According to HSE06, interstitial H near the interface of SiO₂ on the polar faces of Al₀.₂₅Ga₀.₇₅N (a-SiO₂, 1.0 Å from interface 1 on metal-polar Al₀.₂₅Ga₀.₇₅N(0001), 1 O neighbours for q = +1, 1 Ga neighbours for q = -1) (remark: one site in one model; a metastable level; the H stays a proton, with its electrons on the stack's own atoms; this method missed its lab check; includes rebonding) has a ΔQ between the relaxed geometries of charge states 0 and -1 of 4.7 amu^½ Å.
At the LAK on r²SCAN geometries level, a Zn atom (bonded to 4 O at 1.93 to 2.08 Å) in amorphous Ga-Zn oxide (Ga:Zn = 1:2) (defect-free, quenched sample 5) (remark: such values missed their lab check; a learned potential made the glass) shows a ⁶⁷Zn quadrupole coupling constant (C_Q) of 26.0 MHz.
At the r²SCAN level, an In atom (bonded to 5 O; 3.59 Å from the defect) at an O vacancy holding two H (charge 0; as two H on metals; the missing O was bonded to 2 Ga and 1 Zn; nearest metals Ga at 1.7 Å, Zn at 2.6 Å, Ga at 2.6 Å, Ga at 3.1 Å and Ga at 3.1 Å) in a-InGaZnO (In:Ga:Zn = 1:2:1) (remark: such values missed their lab check, which had only other elements; a learned potential made the glass; includes a lasting rearrangement of the glass) shows a C_Q (e²qQ/h) of ¹¹⁵In of -110 MHz and an electric-field-gradient (EFG) asymmetry η of 0.83.
At the HSE06 on r²SCAN geometries level, a Ga atom (bonded to 5 O; 2.59 Å from the defect) at interstitial H (charge -1; as a hydroxyl; nearest metals Ga at 2.5 Å, Ga at 2.6 Å, Ga at 2.6 Å, In at 2.8 Å and In at 2.8 Å) in a-InGaZnO (In:Ga:Zn = 3:2:1) (remark: such values missed their lab check; a learned potential made the glass; it may ionize in a larger cell; metals trap two of the electrons, and in HSE06 such forms are almost never as stable as charge +1; includes a lasting rearrangement of the glass) shows a C_Q(⁷¹Ga) of 21.9 MHz.
At the r²SCAN level, a Ga vacancy near the interface between Al₂O₃ and As-terminated In₀.₅Ga₀.₅As(001) (2.4 Å into the In0.5Ga0.5As from interface 1, the upper As-terminated (001) face of In0.5Ga0.5As against Al2O3, at a site bonded to 4 As, Fermi level at the VBM of In0.5Ga0.5As, against α-Ga) (remark: one site in one model; the defect moves or rebonds away from this site; not checked against measurements) shows a formation energy of the defect with charge q = +1 of 2.02 eV.
At the PBEsol on r²SCAN geometries level, Mgᵢ diffusion in titanium diboride (P6/mmm) (remark: not checked against measurements) shows a barrier to migration parallel to the (001) plane of 0.62 eV, a barrier to long-range 3D migration of 1.36 eV, an E_int − E_min, with E_int for the true interstitial and E_min for the lowest-energy form, on a host site of 0.12 eV and a diffusion barrier between interstitial sites, excluding paths that rest on a host atom's site of 0.51 eV.
According to RPBE//r²SCAN+rVV10, the reaction Al(CH3)3(g) → Al(CH3)2* + CH3* (dissociative adsorption) at the two atoms of one dimer (bare Si and bare Si) on 3C-SiC(001)-2x1, H-covered except at the site (1.52 nm² supercell) (remark: not checked against measurements) has an adsorption energy before reaction (negative if bound) of -0.09 eV and a reaction energy relative to the separated reactants of -2.11 eV.
At the r²SCAN ΔSCF on r²SCAN+rVV10 geometries level, an O atom (in C4H12NOSi; bonded to H and Si; accepting an H bond from O, donating an H bond to O) of the adsorbed product of the step O-SiH2(NHtBu)* + OH → O-SiH(NHtBu)(OH)* + H (earlier: SiH2(NHtBu)2 binds at O-H and loses NHtBu as tBuNH2) on OH-terminated α-cristobalite SiO₂(101) bearing 4.9 single Si–OH groups per square nanometer (0.61 nm⁻² coverage) (remark: its lab check passed, but had no case like this; the product may have lower forms) shows an O 1s core ionization energy (relative to the vacuum level of the surface with no adsorbate, calibrated using one experimental peak) of 538.02 eV, a ΔBE(O 1s) vs. the substrate peak of 0.05 eV, an initial-state component of the O 1s binding energy shift with respect to the substrate line of -0.21 eV and a ΔBE_final(O 1s) vs. substrate peak of 0.26 eV.
At the r²SCAN ΔSCF on r²SCAN+rVV10 geometries level, a surface Ir atom (bonded to 9 Ir, and to N of the adsorbate; 0.2 Å above the adsorbate-free surface's top heavy atom; one of 2 alike) beside intact adsorbed Zr(NEtMe)4 on bare Ir(111) surface (0.63 nm⁻² coverage) (remark: its lab check passed, but had no case like this) shows an Ir 4f7/2 core-level binding energy (CLBE, Fermi-level reference, aligned to one measured peak) of 60.69 eV, a ΔBE(Ir 4f7/2) vs. the substrate peak of -0.11 eV, an initial-state component of the Ir 4f7/2 binding energy shift with respect to the substrate line of -0.24 eV and a ΔBE_final(Ir 4f7/2) vs. substrate peak of 0.13 eV.
According to RPBE//rev-vdW-DF2, the reaction Rh(acac)(cod)* → Rh(CH3C(O)CHC(CH2)O)(cod)* + H* on Rh(211) precovered with 11.2 H per nm² (1.78 nm² cell, acac: acetylacetonate, cod: 1,5-cyclooctadiene) (remark: the reactant is unbound in this method, so this means little) has an activation energy from the adsorbed reactant of 0.24 eV.
According to r²SCAN, a hydroxyl's O at interstitial H (charge +1) in amorphous In-Ga-Zn oxide (In:Ga:Zn = 2:1:1) (remark: such values missed their lab check; a learned potential made the glass; some sites aren't minima in HSE06; some sites include a lasting rearrangement of the glass) has an average absolute ¹⁷O quadrupole coupling constant C_Q for 33 sites of 5.31 MHz, a 33-site minimum of the magnitude of C_Q = eQV_zz/h for O-17 of 2.90 MHz, a 33-site maximum of the magnitude of C_Q = eQV_zz/h for O-17 of 7.36 MHz, a site-to-site variation in the absolute ¹⁷O quadrupole coupling constant C_Q (1σ, 33 sites) of 1.06 MHz, an average magnitude of C_Q = e²qQ/h for ¹⁷O over the 7 sites with a bonding environment of 2 In and 1 Zn of 5.14 MHz and a mean abs(C_Q) of ¹⁷O over 8 sites coordinated by 3 In of 5.70 MHz.
According to r²SCAN + T-matrix and Boltzmann transport, interstitial silicon (Siᵢ) in zincblende gallium(III) arsenide (F4̄3m) (neutral, defect concentration 1 × 10²⁰ cm⁻³) (remark: this method missed its lab check; its structure depends on the supercell's size) has a mean phonon-defect scattering rate τ⁻¹ at 0.5 THz from the force-constant perturbation VK alone of 1.0 ns⁻¹, a mean phonon-defect scattering rate τ⁻¹ at 1 THz from the force-constant perturbation VK alone of 93 ns⁻¹, a mean phonon-defect scattering rate τ⁻¹ at 1.5 THz from the force-constant perturbation VK alone of 61 ns⁻¹, a mean phonon-defect scattering rate τ⁻¹ at 2 THz from the force-constant perturbation VK alone of 86 ns⁻¹, a mean phonon-defect scattering rate τ⁻¹ at 3 THz from the force-constant perturbation VK alone of 89 ns⁻¹ and a mean phonon-defect scattering rate τ⁻¹ at 4 THz from the force-constant perturbation VK alone of 50 ns⁻¹.
According to r²SCAN, the nitrogen-vacancy pair (N_As–v_As) in zincblende aluminum arsenide (F4̄3m) (most stable configuration on the diffusion path) (remark: not checked against measurements) has a charge-state -1 relaxation volume, Fermi level pinned to the valence band edge of -56.2 Å^3 and a relaxation volume for q = -1, EF at the CBM of -53.0 Å^3.
According to r²SCAN, Sᵢ diffusion in vanadium disilicide (P6₂22) (pathway passes through substitutional S on the Si site, with the Si atom kicked out) (remark: not checked against measurements; an unconverged hop may be higher; reaching this path from the most stable site may cost more; by separate channels that join only at a higher energy) has a classical (001) in-plane migration barrier (no ZPE) of 0.66 eV and a (001) in-plane migration barrier with zero-point correction of 0.65 eV.
At the ωB97M-V/C-PCM//B3LYP-D4 level, aqueous-phase oxidation of the Si-Si bond of SiH₃-SiH₃ (Si cluster model) by H₂O₂ (microsolvated with 1 extra H2O, 1 mol·L⁻¹ etchant, oxidation in a single step) (remark: this method missed its lab check) shows a Gibbs free energy of association of the separated reactants into the reactant complex at 25 °C of 31.5 kJ/mol, a Gibbs energy barrier ΔG‡ from separated reactants, Si-Si and O-O rupture with 2 Si-O bonds formed, 25 °C of 143.9 kJ/mol and a Gibbs free energy of the product complex relative to the separated reactants at 25 °C of -480.1 kJ/mol.
According to r²SCAN+rVV10, a free-standing HfO₂ slab (parent phase: polar orthorhombic Pca21, orientation: (100), cation layers: 4) (polar axis along c, 2 H₂O adsorbed on each surface per 25 Å² cell) (remark: not checked against measurements) has an in-plane surface stress τ in the direction of the 5.01 Å cell vector (positive in tension) of 0.51 N/m, a surface stress perpendicular to the 5.01 Å cell edge (tensile positive) of -1.29 N/m and an abs. shear surface stress (along the 5.01 Å cell axis) of 1.34 N/m.
According to r²SCAN+rVV10, a zero-bias junction of FE Hf₀.₅Zr₀.₅O₂(001) (Pca2_1) with Ta-terminated TaN(111) on both sides (8 cation layers thick, ordered alloy, rock-salt TaN strained to match the film, abrupt interfaces, single domain, polarization referenced to cubic fluorite, 1/2 extra N per outermost cation at the top interface, polarization pointing toward that interface) (remark: not checked against measurements; an electrode reconstructed; the film became distorted at an interface) has a fraction of the bulk out-of-plane polarization retained at the center of the film of 100 %.
At the r²SCAN+rVV10 level, Ca-doped antipolar orthorhombic Pbca Hf₀.₅Zr₀.₅O₂ with 6.25% Ca on the cation sites and 3.12% charge-compensating O vacancies on the O sites (in-plane lattice fixed to the polar phase's (111) plane at +2% biaxial strain, most stable orientation of this phase, one Hf₁₅Zr₁₅Ca₂O₆₂ special quasirandom structure) (remark: not checked against measurements) shows a minimum pseudocubic lattice parameter of 5.066 angstrom, an intermediate pseudocubic lattice constant of 5.142 angstrom and a length of the longest pseudocubic cell edge of 5.297 angstrom.
At the ωB97M-V/C-PCM//B3LYP-D4 level, rupture of the silicon–carbon bond of the low-k organosilicate model compound Si(OH)₃-CH₃ by HF in an aqueous medium (no extra explicit waters, [etchant] = 1 mol/L, by an associative mechanism) (remark: this method missed its lab check) shows a Gibbs free energy of association of the separated reactants into the reactant complex at 25 °C of 2.2 kJ/mol, a ΔG_TS1 referenced to the separate reactants (Si–F bond making and H transfer, T = 25 °C) of 102.9 kJ/mol, a G(adduct intermediate) − G(separated reactants) at 25 °C of 61.8 kJ/mol, a ΔG‡(TS2) with respect to the separated reactants for Si–C scission with H transfer at 25 °C of 163.4 kJ/mol and a Gibbs free energy of the product complex relative to the separated reactants at 25 °C of -113.2 kJ/mol.
At the TASK on r²SCAN geometries level, GaSb (F-43m) with C on 6.25% of the Ga sites (1.1×10²¹ cm⁻³) (periodic array of neutral dopants, at the undoped r2SCAN+rVV10 lattice, no spin-orbit coupling) (remark: not checked against measurements; its carriers are neither clearly free nor bound) shows an energy of the L valley above the CBM (undoped) of 0.225 eV and a conduction valley offset ΔEΔ from the band edge at k/kX = 0.81 in the undoped crystal of 0.683 eV.
At the binary-encounter-Bethe (BEB) theory on G0W0 levels//ωB97X-D3(BJ) level, gaseous InCl2(NEtMe) (name: dichloro(ethylmethylamido)indium) (remark: not checked against measurements) shows a total electron-impact ionization cross section Q_ion(70 eV) of 22.0 Å², a total electron-impact ionization cross section Q_ion(100 eV) of 21.4 Å², a total electron-impact ionization cross section Q_ion(200 eV) of 17.0 Å², a total electron-impact ionization cross section Q_ion(500 eV) of 10.1 Å² and a total electron-impact ionization cross section Q_ion(1000 eV) of 6.14 Å².
At the LDA level, a bilayer of GaSe-type In2SSe (S-In-In-Se from the bottom) sliding from AbbA BaaB to AbbA CbbC stacking (sites lettered from the bottom, anions in capitals) (remark: not checked against measurements; the LDA lacks long-range dispersion) shows an interlayer binding energy (in AbbA CbbC stacking) of 9.95 meV/Å².
At the r²SCAN on a learned potential's geometries level, one additional H atom incorporated in an amorphous Ru₇₀Ta₃₀ matrix (average over simulation cells) (remark: a learned potential made the glass) shows a mean jump length along the easiest percolating path of 1.3 angstrom.
According to RPBE//rev-vdW-DF2, the Al(CH₃)₂Cl* → Al(CH₃)₂* + Cl* elementary reaction on Al-terminated RuAl ((100) facet) with 3.1 cyclopentadienyl groups per nm² preadsorbed (supercell area of 1.61 nm²) (remark: the barrier may be far too high, as the top wasn't joined to the reactant; no saddle, as the path falls straight to the products) has a barrier along the proposed path, relative to the adsorbed reactant of 1.55 eV.